Crystal & Space group & Case & Method & Remark & Quadrupole coupling eQVzz/h of ³⁵Cl [MHz] & Net spin on the atom (in its Voronoi cell) [electrons] \\
\hline
4H-SiC & P63mc & Cl on C's site next to Ti on Si's site, 4H polytype, charge 0, spin 1/2, on the quasi-cubic site of C and the quasi-cubic site of Si, about Cs symmetry, nucleus: Cl with 2 Si at 2.22 to 2.24 Å and 1 Ti at 2.41 Å, part of the defect, 2.41 Å from the atom with the most spin & DD-PBE0 on HSE06 geometries & the ground state is unsure & 19.8 & 0.030 \\